First-principles data

Compound, Symmetry, Case, Method, Remark, Result
orthorhombic La2Co3RuGe4, "C222, #21", -, PBEsol, -, average DOS within approximately ±0.4 eV of the Fermi level 0.680 states/eV per atom; spin polarization near the Fermi level 10.79 %; maximum spin magnetic moment on a single atom 0.525 μ_B
tetragonal BaCaMn2O5, "P4/mmm, #123", "Bi-for-Ca substitution (Bi_Ca), 1 in 4", WC, not the ground state, average DOS within approximately ±0.4 eV of the Fermi level 0.247 states/eV per atom; spin polarization near the Fermi level 50.07 %; M_tot per cell 32.76 μ_B; maximum spin magnetic moment on a single atom 3.430 μ_B
Y4ScSe7, Cm, "neutral Sc-on-Y antisite (site 3 of 4), 36-atom cell", r2SCAN, -, average DOS within approximately ±0.4 eV of the Fermi level 0.247 states/eV per atom
trigonal Ba3CaRh2O9, "P-3m1, #164", -, r2SCAN, -, average DOS within approximately ±0.4 eV of the Fermi level 0.306 states/eV per atom; spin polarization near the Fermi level -84.08 %; maximum spin magnetic moment on a single atom 0.985 μ_B
tetragonal Sr2Au4ZnSi3, "P-4m2, #115", "neutral Si-on-Au antisite (Si_Au) (site 1 of 3), 30-atom cell", PBEsol, -, average DOS within approximately ±0.4 eV of the Fermi level 0.379 states/eV per atom
trigonal HfVS4, "P-3m1, #164", "Sb-for-Hf substitution (Sb_Hf), 1 in 6", HSE06+D3(BJ), -, average DOS within approximately ±0.4 eV of the Fermi level 0.109 states/eV per atom; spin polarization near the Fermi level 50.64 %; M_tot per cell 6.084 μ_B; maximum spin magnetic moment on a single atom 1.179 μ_B
tetragonal HfZr4C2N3, "I4mm, #107", "Ta-for-Zr substitution (Ta_Zr) (site 3 of 4), 1 in 20", BEEF-vdW, -, average DOS within approximately ±0.4 eV of the Fermi level 0.282 states/eV per atom
orthorhombic FePtCu, "Imm2, #44", "neutral Fe-on-Cu antisite (Fe_Cu), 27-atom cell", PBEsol, -, average DOS within approximately ±0.4 eV of the Fermi level 0.671 states/eV per atom; spin polarization near the Fermi level -43.11 %; M_tot per cell 31 μ_B; maximum spin magnetic moment on a single atom 2.912 μ_B
TiNb4WC4, P-1, "Hf substituting for Ti, 1 in 4", LDA, -, average DOS within approximately ±0.4 eV of the Fermi level 0.432 states/eV per atom
orthorhombic Sr2MnCu3Ge4, "C222, #21", -, r2SCAN, -, average DOS within approximately ±0.4 eV of the Fermi level 0.389 states/eV per atom; spin polarization near the Fermi level 13.78 %; maximum spin magnetic moment on a single atom 3.791 μ_B
cubic Ti4N, "Pm-3m, #221", -, PBEsol, -, average DOS within approximately ±0.4 eV of the Fermi level 0.978 states/eV per atom
rhombohedral Ga2NAs, "R3m, #160", -, LDA, doubtful, average DOS within approximately ±0.4 eV of the Fermi level 0.124 states/eV per atom
tetragonal Nb2Pt9Au, "P4/mmm, #123", "neutral Pt-on-Nb antisite (Pt_Nb), 24-atom cell", PBEsol, -, average DOS within approximately ±0.4 eV of the Fermi level 0.856 states/eV per atom
orthorhombic RuAgCuO4, "Imma, #74", "Co-for-Ru substitution (Co_Ru), 1 in 4", PBEsol, doubtful: it relaxed to a cell whose proportions differ from the given one's by over 8%, average DOS within approximately ±0.4 eV of the Fermi level 0.603 states/eV per atom; spin polarization near the Fermi level -2.16 %; M_tot per cell 0.637 μ_B; maximum spin magnetic moment on a single atom 0.680 μ_B
orthorhombic In5Al, "Fmmm, #69", -, r2SCAN, -, average DOS within approximately ±0.4 eV of the Fermi level 0.436 states/eV per atom
Laves phase RbBi2, -, "K substitutional on Rb, 12.5% K doping", PBEsol, "doubtful: the k-mesh, or the interpolation on it, may be too coarse", average DOS within approximately ±0.4 eV of the Fermi level 0.299 states/eV per atom
orthorhombic TaW2Mo, "Imm2, #44", "neutral missing Ta atom (V_Ta), 36-atom cell", r2SCAN+SOC, -, average DOS within approximately ±0.4 eV of the Fermi level 0.495 states/eV per atom
rhombohedral MgSc4Ir2Cu, "R-3m, #166", -, HISS, -, average DOS within approximately ±0.4 eV of the Fermi level 0.503 states/eV per atom
rhombohedral In4SnSe8, "R3m, #160", "P-for-Se substitution (P_Se) (next to 3 In), 1 in 16", PBEsol, -, average DOS within approximately ±0.4 eV of the Fermi level 0.332 states/eV per atom
trigonal La9In3N2, "P-3m1, #164", "neutral La self-interstitial (La_i), 28-atom cell", PBEsol, -, average DOS within approximately ±0.4 eV of the Fermi level 0.921 states/eV per atom
tetragonal MnGaGe, "P4/nmm, #129", "Rh-for-Mn substitution (Rh_Mn), 1 in 8", PBEsol, -, average DOS within approximately ±0.4 eV of the Fermi level 0.575 states/eV per atom; spin polarization near the Fermi level -39.69 %; M_tot per cell 11.03 μ_B; maximum spin magnetic moment on a single atom 1.836 μ_B
rhombohedral Nb3V3CoRh, "R3, #146", -, HISS, -, average DOS within approximately ±0.4 eV of the Fermi level 0.443 states/eV per atom; isotropic shear modulus μ (Hill approximation) 102.1 GPa; VRH Young's modulus 266.3 GPa; max. Γ phonon freq. (computed cell) 324.6 cm-1; Poisson's ratio (Voigt–Reuss–Hill average) 0.304; vL (polycrystal) 6.545 km s⁻¹
hexagonal TiCr, "P63/mmc, #194", "vanadium-for-Cr substitution, 1 in 18", HISS, doubtful: the cell isn't fully relaxed, average DOS within approximately ±0.4 eV of the Fermi level 0.737 states/eV per atom
orthorhombic MgCd7Ga, "Fmm2, #42", -, PBEsol, -, average DOS within approximately ±0.4 eV of the Fermi level 0.344 states/eV per atom; max. Γ phonon freq. (computed cell) 193.2 cm-1; ΔE_mix vs. I4/mmm MgCd8 and I4/mmm MgGa8 12.53 meV/atom
cubic Ba2MgRuO6, "Fm-3m, #225", -, HSE06, "not the ground state; doubtful: the run may have ended in a false, metastable or unconverged electronic or spin state", average DOS within approximately ±0.4 eV of the Fermi level 0.296 states/eV per atom; spin polarization near the Fermi level 99.64 %
monoclinic Ti3AgAl4, "P2/m, #10", "W-for-Ti substitution (W_Ti) (next to 8 Al and 4 Ti), 8.33% W", r2SCAN+SOC, -, average DOS within approximately ±0.4 eV of the Fermi level 0.625 states/eV per atom
tetragonal YNiB4, "I4/mmm, #139", "neutral missing Y atom (V_Y) (site 2 of 2), 24-atom cell", r2SCAN, -, average DOS within approximately ±0.4 eV of the Fermi level 0.239 states/eV per atom
monoclinic Ta2PdS6, "C2/m, #12", "C-for-S substitution (C_S) (site 3 of 3), 1 in 18", rVV10, -, average DOS within approximately ±0.4 eV of the Fermi level 0.225 states/eV per atom
orthorhombic V3C, "Pnma, #62", -, PBEsol, -, average DOS within approximately ±0.4 eV of the Fermi level 0.804 states/eV per atom
triclinic Ca2AgTeO6, "P1, #1", "F-for-O substitution (F_O) (site 4 of 6), 1 in 18", r2SCAN-L, -, average DOS within approximately ±0.4 eV of the Fermi level 0.308 states/eV per atom
hexagonal Nb3Te4, "P63/m, #176", -, r2SCAN, -, average DOS within approximately ±0.4 eV of the Fermi level 0.416 states/eV per atom
half-Heusler ZrRuSb, -, "Pb-for-Sb substitution (Pb_Sb), 25% Pb", HSEsol, -, average DOS within approximately ±0.4 eV of the Fermi level 0.945 states/eV per atom